Simulation summary

crystal & space group & functional & remark & E_mix (ref. Pb2SnSe2Te and Cd2SnSe2Te, both Immm) [meV atom⁻¹] \\
\hline
Cd3PbSn2Se4Te2 & C2 & r2SCAN+SOC & doubtful: it includes the strain energy of another functional's geometry & 7.284 \\